Compound	Symmetry	System	Functional	Remark	Result
Ni2In3Sn	Pn-3m	-	r2SCAN	doubtful	average DOS within approximately ±0.4 eV of the Fermi level 0.459 states/eV per atom; energy relative to the composition-weighted average of NiSn2 and NiIn2 in their Fm-3m forms -16.05 meV per atom
CsCu4Se3	P4/mmm	-	LDA	-	average DOS within approximately ±0.4 eV of the Fermi level 0.489 states/eV per atom
Ru3Al2B2	Cmmm	gallium replacing aluminum, substituted fraction x = 1/10	MS-B86bl	-	average DOS within approximately ±0.4 eV of the Fermi level 0.395 states/eV per atom
Ti3VN4	Cmmm	molybdenum replacing vanadium, substituted fraction x = 1/4	r2SCAN	-	average DOS within approximately ±0.4 eV of the Fermi level 0.468 states/eV per atom
YTa15Se8	I4mm	-	rev-vdW-DF2	-	average DOS within approximately ±0.4 eV of the Fermi level 0.572 states/eV per atom
Ca2MgPt7P3	I-4m2	neutral magnesium self-interstitial, calculated in a cell of 26 atoms	r2SCAN+rVV10	-	average DOS within approximately ±0.4 eV of the Fermi level 0.287 states/eV per atom
La2Pd4Al3Si	P-4m2	-	AM05	-	average DOS within approximately ±0.4 eV of the Fermi level 0.629 states/eV per atom
Ca3Cu4Si2	C2/m	neutral silicon self-interstitial, calculated in a cell of 27 atoms	HSE06	-	average DOS within approximately ±0.4 eV of the Fermi level 0.293 states/eV per atom
LaNiO3	Imma	-	r2SCAN	-	average DOS within approximately ±0.4 eV of the Fermi level 0.118 states/eV per atom; spin polarization near EF 92.73 %; maximum local spin moment 1.008 μ_B
niobium monosulfide	P3m1	rhenium replacing niobium, substituted fraction x = 1/18	PBEsol	-	average DOS within approximately ±0.4 eV of the Fermi level 0.581 states/eV per atom
Ru7Rh5	P3m1	Fe substituting for Rh (site 4 of 5), 20% Fe	r2SCAN	-	average DOS within approximately ±0.4 eV of the Fermi level 1.001 states/eV per atom; spin polarization near EF -5.85 %; net spin magnetisation per cell 2.648 μ_B; maximum local spin moment 3.058 μ_B
Mo5RuAgAl	Pmm2	Cd substituting for Al, 1 in 4	optPBE-vdW	-	average DOS within approximately ±0.4 eV of the Fermi level 0.652 states/eV per atom
TaB	Cmcm	Nb substituting for Ta, 12.5% Nb	PBEsol	-	average DOS within approximately ±0.4 eV of the Fermi level 0.212 states/eV per atom
LaYGaAl	F-43m	neutral vacancy on the aluminum sublattice, calculated in a cell of 32 atoms	r2SCAN+SOC	-	average DOS within approximately ±0.4 eV of the Fermi level 0.517 states/eV per atom
Sc3Hf3MnBi2	P-62m	-	HSE06	-	average DOS within approximately ±0.4 eV of the Fermi level 0.495 states/eV per atom; spin polarization near EF 41.96 %; maximum local spin moment 3.158 μ_B
LaRh3Ga2	P6/mmm	Ba substituting for La, 1 in 6	AM05	-	average DOS within approximately ±0.4 eV of the Fermi level 0.503 states/eV per atom
RuNi3Si4	R3	-	r2SCAN	-	average DOS within approximately ±0.4 eV of the Fermi level 0.284 states/eV per atom
CaMgCu	P31m	-	PBEsol	-	average DOS within approximately ±0.4 eV of the Fermi level 0.607 states/eV per atom
MoWCo4Ni2	Cmmm	-	LDA	-	average DOS within approximately ±0.4 eV of the Fermi level 1.149 states/eV per atom; energy relative to the composition-weighted average of WCo2Ni and MoCo2Ni in their I4/mmm forms -0.049 meV per atom
In3GaS4Te2	Cm	-	r2SCAN	-	average DOS within approximately ±0.4 eV of the Fermi level 0.060 states/eV per atom
Sc3SnN2	P6_3/mmc	neutral scandium-on-tin antisite defect, calculated in a cell of 36 atoms	HSE06	-	average DOS within approximately ±0.4 eV of the Fermi level 0.290 states/eV per atom
Mo4Fe3	Cmmm	neutral vacancy on the molybdenum sublattice (15-fold site), calculated in a cell of 42 atoms	PBEsol	doubtful	average DOS within approximately ±0.4 eV of the Fermi level 0.996 states/eV per atom; net spin magnetisation per cell 0.000 μ_B; maximum local spin moment 1.201 μ_B
Cu11Sb3	Pm	neutral Cu vacancy (site 4 of 11), 28-atom cell	vdW-DF2	-	average DOS within approximately ±0.4 eV of the Fermi level 0.267 states/eV per atom
Ba6Zn6Ge3SnSi2	P-62m	-	PBEsol	-	average DOS within approximately ±0.4 eV of the Fermi level 0.424 states/eV per atom; energy relative to the composition-weighted average of Ba2Zn2GeSn and Ba2Zn2GeSi in their P-6m2 forms -2.142 meV per atom
Nb11Mo	C2/m	-	r2SCAN	-	average DOS within approximately ±0.4 eV of the Fermi level 1.295 states/eV per atom
V2Cu3Au	Pm	-	r2SCAN	-	average DOS within approximately ±0.4 eV of the Fermi level 0.738 states/eV per atom
RhZn7	Fm-3m	-	PBEsol	-	average DOS within approximately ±0.4 eV of the Fermi level 0.339 states/eV per atom
Au5Cu3Sn8	P3m1	-	PBEsol	-	average DOS within approximately ±0.4 eV of the Fermi level 0.341 states/eV per atom
MgLa2Cu3Zn4	P-4m2	neutral copper-on-zinc antisite defect (site 1 of 3), calculated in a cell of 40 atoms	r2SCAN	-	average DOS within approximately ±0.4 eV of the Fermi level 0.679 states/eV per atom
La2AsSe	R-3m	neutral oxygen interstitial, calculated in a cell of 28 atoms	mTASK	-	average DOS within approximately ±0.4 eV of the Fermi level 0.300 states/eV per atom
SnGe5	P1	neutral vacancy on the germanium sublattice (site 9 of 10), calculated in a cell of 36 atoms	PBEsol	-	average DOS within approximately ±0.4 eV of the Fermi level 0.201 states/eV per atom
Ti3Co2Li3	P-62m	-	r2SCAN	-	average DOS within approximately ±0.4 eV of the Fermi level 0.706 states/eV per atom